DFT results

According to r²SCAN+U, Fe2Pt2O7 in Fd-3m has a highest lattice vibrational frequency of 790 cm-1, an average phonon frequency of 389 cm-1, a Debye characteristic temperature from the first moment of the phonon spectrum of 747 K, a width of the largest phonon bandgap of 86 cm-1, an energy of zero-point lattice vibrations of 72.4 meV/atom and a gravimetric heat capacity at constant volume (298 K) of 0.328 J/(g K).